Calculated properties

When trigonal AlSiTe$_3$ (space group P$\bar{3}$1m) is calculated with r2SCAN+rVV10, the elastic shear modulus is 18 GPa and the Young's modulus is 45 GPa.

We ran DFT (PBEsol) on hexagonal Ir$_3$NdB$_2$ (space group P6/mmm) and found that its elastic shear modulus is 95 GPa and its Young's modulus is 254 GPa.

When monoclinic NiMgGe$_2$O$_6$ (space group C2/c) is calculated with r2SCAN+U, the elastic shear modulus is 71 GPa and the Young's modulus is 182 GPa.

In experiments on HfN (Fm-3m), the shear modulus is 202 GPa (cubic) and the Young's modulus is 498 GPa (rock salt, orientation average from single-crystal elastic constants). We ran r2SCAN meta-GGA on delta-HfN and found that its elastic shear modulus is 164.3 GPa and its Young's modulus is 413 GPa.

We ran r2SCAN meta-GGA on cubic Ti$_3$ZrN$_4$ (space group Pm$\bar{3}$m) and found that its elastic shear modulus is 183 GPa and its Young's modulus is 452 GPa.

When orthorhombic BeGeN$_2$ (space group Pna2$_1$) is calculated with r2SCAN meta-GGA, the elastic shear modulus is 157 GPa and the Young's modulus is 377 GPa.

We ran r2SCAN meta-GGA on rhombohedral UThC$_2$ (space group R$\bar{3}$m) and found that its elastic shear modulus is 74 GPa and its Young's modulus is 189 GPa.

When tetragonal C$_5$N$_4$ (space group I$\bar{4}$) is calculated with r2SCAN meta-GGA, the elastic shear modulus is 380 GPa and the Young's modulus is 858 GPa.

When tetragonal ZnCd$_2$Hg$_2$Te$_5$ (space group I$\bar{4}$m2) is calculated with r2SCAN meta-GGA, the elastic shear modulus is 15 GPa and the Young's modulus is 41 GPa.

We ran r2SCAN+rVV10 on Zn3V2O8 (space group Cmce) and found that its elastic shear modulus is 55 GPa and its Young's modulus is 145 GPa.

We ran r2SCAN meta-GGA on NaMg4Ga (space group Pmma) and found that its elastic shear modulus is 19 GPa and its Young's modulus is 48 GPa.

When triclinic Cu$_2$MgP$_2$O$_8$ (space group P1) is calculated with r2SCAN+U+rVV10, the elastic shear modulus is 52 GPa and the Young's modulus is 132 GPa.